Calculated properties

zinc-blende ZnS (F-43m, No. 216), Ru at an interstitial site ($\mathrm{Ru_{i}}$) / r2SCAN with HSE06 band edges (remark: a lower state may be missing; a charge may not be stable) / lower limit of the stable charge states -2 e
luzonite Ga$_{0.75}$Al$_{0.25}$As, Sn on the As site ($\mathrm{Sn_{As}}$), atomically ordered alloy / r2SCAN with HSE06 band edges (remark: this method missed its lab check) / lower limit of the stable charge states -1 e
hafnon (HfSiO$_{4}$), Fe at an interstitial site ($\mathrm{Fe_{i}}$) / r2SCAN with HSE06 band edges (remark: a lower state may be missing) / lower limit of the stable charge states -2 e
ferroelectric LiNbO$_{3}$, Ag at an interstitial site ($\mathrm{Ag_{i}}$) / r2SCAN with HSE06 band edges (remark: a further charge may be stable; a lower state may be missing) / lower limit of the stable charge states 0.00 e
alpha-quartz GeO$_{2}$, Cu on the Ge site ($\mathrm{Cu_{Ge}}$) / DD-RSH-CAM (remark: a further charge may be stable; this method missed its lab check) / lower limit of the stable charge states -2 e
ordered Mg$_{0.75}$Cd$_{0.25}$Te (P-43m, No. 215), Rh on the Cd site ($\mathrm{Rh_{Cd}}$), atomically ordered alloy / r2SCAN+rVV10 with HSE06 band edges / lower limit of the stable charge states -1 e
Al7BN8 (Cm), Ni on Al's site, an ordered alloy, on the 4b site with 4 N neighbours at a mean 1.90 Å / r2SCAN with HSE06 band edges (remark: the carriers may be the host's own; a charge may not be stable; a further charge may be stable; this method missed its lab check) / lower limit of the stable charge states -3 e
cubic Sc2O3 (Ia-3), Au on Sc's site, on the 24d site with 6 O neighbours at a mean 2.12 Å / DD-RSH-CAM / lower limit of the stable charge states -2 e
As$_{2}$Se$_{3}$ (C2/m, No. 12), Nb on the As site ($\mathrm{Nb_{As}}$), 4i lattice site, nearest-neighbour shell of 6 Se atoms, mean separation 2.68 Å / DFT-HSE06 (remark: a charge may not be stable; this method missed its lab check) / lower limit of the stable charge states -2 e
cubic CaF$_{2}$, Co at an interstitial site ($\mathrm{Co_{i}}$) / DFT-HSE06 (remark: a lower state may be missing; a further charge may be stable; this method missed its lab check) / lower limit of the stable charge states -3 e
BiSbTe$_{3}$ (P2/m, No. 10), Pd on the Sb site ($\mathrm{Pd_{Sb}}$), atomically ordered alloy / DD-RSH-CAM (remark: a charge may not be stable; a further charge may be stable; this method missed its lab check) / lower limit of the stable charge states -3 e
Dy2O3 (Ia-3), interstitial Ag / DFT-HSE06 (remark: a lower state may be missing; the guest may have taken a host atom's site; the carriers may be the host's own; a charge may not be stable; a further charge may be stable; this method missed its lab check) / lower limit of the stable charge states -1 e